Calculated properties

Task: estimate the r2SCAN result for the point defect Sb_Nb in Nb1 Pt2 (space group Immm) (1 in 9).
Answer: near-Fermi-level density of states (DOS, window half-width ≈ 0.4 eV) 0.553 states/eV per atom

Task: estimate the r2SCAN result for Al3 Co2 Ru1 (space group P4/mmm).
Answer: near-Fermi-level density of states (DOS, window half-width ≈ 0.4 eV) 0.420 states/eV per atom

Q: What does PBEsol give for the point defect Y_Pd⁰ in Pd4 Y1 Zn8 (space group C2/m) (26-atom cell)?
A: The near-Fermi-level density of states (DOS, window half-width ≈ 0.4 eV) is 0.432 states/eV per atom.

Task: estimate the WC result for the point defect Va_Au⁰ in Au1 Cu1 Mg4 Rh2 (space group R-3m) (32-atom cell).
Answer: near-Fermi-level density of states (DOS, window half-width ≈ 0.4 eV) 0.375 states/eV per atom

Q: What does r2SCAN give for Nb4 Si1 Zn1 (space group P4/mcc)?
A: The near-Fermi-level density of states (DOS, window half-width ≈ 0.4 eV) is 0.666 states/eV per atom.

Task: estimate the PBEsol result for Ca1 La4 Se5 (space group I4/m).
Answer: near-Fermi-level density of states (DOS, window half-width ≈ 0.4 eV) 0.511 states/eV per atom

Q: What does r2SCAN+rVV10 give for Pt substituting for Ni in Ni3N (space group P6322) (1 in 18)?
A: The near-Fermi-level density of states (DOS, window half-width ≈ 0.4 eV) is 0.648 states/eV per atom.

Q: What does HSE06 give for the point defect Sb_In in In1 Te1 (space group Fm-3m) (6.25% Sb) (remark: doubtful: the k-mesh, or the interpolation on it, may be too coarse)?
A: The near-Fermi-level density of states (DOS, window half-width ≈ 0.4 eV) is 0.402 states/eV per atom.

Task: estimate the PBEsol result for Heusler MnNi2Sb (space group Fm-3m).
Answer: near-Fermi-level density of states (DOS, window half-width ≈ 0.4 eV) 0.573 states/eV per atom, DOS spin polarization near E_F -12.49 % and largest local spin magnetic moment μ_spin 3.480 μB

Q: What does r2SCAN give for the point defect Va_Al⁰ (site 2 of 3) in Al5 Cu1 (space group P-3m1) (24-atom cell)?
A: The near-Fermi-level density of states (DOS, window half-width ≈ 0.4 eV) is 0.341 states/eV per atom.

Task: estimate the HSE12s result for the point defect Sb_Ca⁰ in Ca2 Pd3 Sb2 (space group C2/m) (28-atom cell).
Answer: near-Fermi-level density of states (DOS, window half-width ≈ 0.4 eV) 0.286 states/eV per atom

Task: estimate the HSE06 result for Ge1 Nb8 (space group Fmmm).
Answer: near-Fermi-level density of states (DOS, window half-width ≈ 0.4 eV) 0.765 states/eV per atom

Task: estimate the r2SCAN result for the point defect Va_Co⁰ in Co3 Hf2 Mn1 (space group R-3m) (24-atom cell).
Answer: near-Fermi-level density of states (DOS, window half-width ≈ 0.4 eV) 0.796 states/eV per atom, DOS spin polarization near E_F -29.69 %, net spin magnetization integrated over the cell 20.41 μB and largest local spin magnetic moment μ_spin 3.045 μB

Task: estimate the r2SCAN result for the point defect Rh_Ni⁰ in Ga2 Ni1 Rh4 Y1 (space group P4/mmm) (32-atom cell).
Answer: near-Fermi-level density of states (DOS, window half-width ≈ 0.4 eV) 0.524 states/eV per atom, DOS spin polarization near E_F -32.77 %, net spin magnetization integrated over the cell 6.243 μB and largest local spin magnetic moment μ_spin 1.042 μB

Task: estimate the PBEsol result for the point defect Se_In in Bi1 In1 (space group P4/nmm) (1 in 16).
Answer: near-Fermi-level density of states (DOS, window half-width ≈ 0.4 eV) 0.411 states/eV per atom

Task: estimate the PBEsol result for the point defect Co_Cr⁰ in Co1 Cr1 V2 (space group P4/mmm) (32-atom cell).
Answer: near-Fermi-level density of states (DOS, window half-width ≈ 0.4 eV) 1.022 states/eV per atom, DOS spin polarization near E_F 22.25 %, net spin magnetization integrated over the cell 9.301 μB and largest local spin magnetic moment μ_spin 0.979 μB

Q: What does HISS give for C10 N2 O3 Zr15 (space group Cm) (close pair)?
A: The near-Fermi-level density of states (DOS, window half-width ≈ 0.4 eV) is 0.218 states/eV per atom.

Task: estimate the r2SCAN+SOC result for Ta2AgF12 (space group P-1).
Answer: near-Fermi-level density of states (DOS, window half-width ≈ 0.4 eV) 0.197 states/eV per atom

Task: estimate the optB88-vdW result for Ir1 La2 O2 P2 Rh1 (space group P-4m2).
Answer: near-Fermi-level density of states (DOS, window half-width ≈ 0.4 eV) 0.454 states/eV per atom

Task: estimate the HSE06 result for Ti4RhAl3 (space group P1).
Answer: near-Fermi-level density of states (DOS, window half-width ≈ 0.4 eV) 0.578 states/eV per atom

Task: estimate the r2SCAN+SOC result for ScTi3In3 (space group P63/m).
Answer: near-Fermi-level density of states (DOS, window half-width ≈ 0.4 eV) 0.932 states/eV per atom

Task: estimate the optB88-vdW result for Mo2 Si4 Ta1 Ti1 (space group Pmm2).
Answer: near-Fermi-level density of states (DOS, window half-width ≈ 0.4 eV) 0.501 states/eV per atom

Task: estimate the PBEsol result for Ti substituting for Y in MgY2Sn9 (space group P4/mmm) (1 in 4).
Answer: near-Fermi-level density of states (DOS, window half-width ≈ 0.4 eV) 0.534 states/eV per atom

Task: estimate the BEEF-vdW result for a neutral La vacancy in LaZn4 (space group Cmcm) (30-atom cell).
Answer: near-Fermi-level density of states (DOS, window half-width ≈ 0.4 eV) 0.634 states/eV per atom

Q: What does HSE06 give for the point defect Ag_Au in Au3 Cu1 (space group Pm-3m) (1 in 24)?
A: The near-Fermi-level density of states (DOS, window half-width ≈ 0.4 eV) is 0.238 states/eV per atom.

Task: estimate the vdW-DF-cx result for Ru.
Answer: near-Fermi-level density of states (DOS, window half-width ≈ 0.4 eV) 0.808 states/eV per atom

Q: What does LDA give for the point defect Va_V⁰ in Ge1 Mg1 V1 (space group P4/nmm) (24-atom cell)?
A: The near-Fermi-level density of states (DOS, window half-width ≈ 0.4 eV) is 0.655 states/eV per atom.

Task: estimate the PBEsol result for the point defect Va_P⁰ (site 3 of 3) in P3 Tc2 (space group C2/m) (30-atom cell).
Answer: near-Fermi-level density of states (DOS, window half-width ≈ 0.4 eV) 0.418 states/eV per atom

Q: What does PBEsol give for the point defect W_Nb⁰ in Nb3 W5 (space group Im-3m) (32-atom cell)?
A: The near-Fermi-level density of states (DOS, window half-width ≈ 0.4 eV) is 0.491 states/eV per atom.

Q: What does BEEF-vdW give for Ir1 Mg1 Pt1 Zn1 (space group F-43m)?
A: The near-Fermi-level density of states (DOS, window half-width ≈ 0.4 eV) is 0.315 states/eV per atom.

Q: What does mBEEF give for Cs substituting for Ba in Ba2HfMoO6 (space group Fm-3m) (1 in 8)?
A: The near-Fermi-level density of states (DOS, window half-width ≈ 0.4 eV) is 0.271 states/eV per atom, the DOS spin polarization near E_F is 98.70 %, the net spin magnetization integrated over the cell is 6.999 μB and the largest local spin magnetic moment μ_spin is 1.468 μB.

Q: What does PBEsol give for Ta2Si (space group I4/mcm)?
A: The near-Fermi-level density of states (DOS, window half-width ≈ 0.4 eV) is 0.594 states/eV per atom.